DFT results

Formula	Case	Functional	Remark	Result
Cl/Si(001)-(2×1)	reaction GeH2(g) + Cl* → GeH2Cl* (insertion in a surface bond) at a surface Ge atom next to Ge, 2.36 nm² cell	HSE06-D3(BJ)//r2SCAN+rVV10	not checked against measurements; a barrierless path may exist	activation barrier (from the adsorbed state) 0.07 eV; transition-state energy (relative to the separated reactants) -0.57 eV; reverse barrier 1.79 eV; overall barrier (largest rise from any state to a later one) 0.07 eV
the reaction Mo(OH)Cl4* → MoOCl4* + H* on Si-terminated tetragonal MoSi2(112)	-	RPBE//rev-vdW-DF2	-	activation barrier from the adsorbed reactant 1.08 eV
single gas-phase pair of neutral Na and Mg atoms	lowest electronic state found, relative to the separate atoms	scalar-relativistic r2SCAN	not checked against measurements	interaction energy (2.4 Å apart) 0.561 eV; interaction energy (2.6 Å apart) 0.170 eV; interaction energy (2.8 Å apart) -0.061 eV; interaction energy (3 Å apart) -0.184 eV
adsorbate-free Ir (111) facet	surface Ir atom (bonded to 9 Ir, and to Sn of the adsorbate; 0.1 Å above the adsorbate-free surface's top heavy atom) beside reacted Sn(NMe2)4 (split into C6H18N3Sn (on Ir) and C2H6N (on Ir)), coverage 0.98 per nm²	PBEsol ΔSCF on r2SCAN+rVV10 geometries	its lab check passed, but had no case like this; other products may be lower	core-level Ir 4f7/2 binding energy (from the Fermi level, calibrated to one measured line) 60.52 eV; core-level Ir 4f7/2 binding-energy shift (relative to the substrate's own line) -0.29 eV